0.8 O per nm² adsorbed on Ge(100)-(2×1) with both atoms of every dimer singly capped by Cl, reaction H2O(g) → O(surface) + H2(g), 1.28 nm² cell | RPBE//r2SCAN+rVV10 (remark: r2SCAN+rVV10 missed its lab check on metals; a rebuilt layer, which a real surface needn't reach) | coverage-averaged reaction energy, 0 → this coverage 0.51 eV
GaN (10-10) slab with every top Ga bonded to one OH and every top N to one H, after swapping 1.0 OH/nm² for Br, reaction OH(surface) + HBr(g) → Br(surface) + H2O(g), 0.99 nm² cell | rev-vdW-DF2//r2SCAN+rVV10 (remark: not checked against measurements) | coverage-averaged reaction energy, 0 → this coverage -0.65 eV
β-Si3N4(0001) with 6.0 OH per nm² and 6.0 NH per nm², after exchanging 2.0 OH per nm² for Br, reaction OH(surface) + HBr(g) → Br(surface) + H2O(g), 1.50 nm² cell | r2SCAN+rVV10 (remark: not checked against measurements; the starting surface has a lower form) | coverage-averaged reaction energy, 0 → this coverage 0.33 eV | average reaction energy from 0.7 per nm² to this coverage 0.30 eV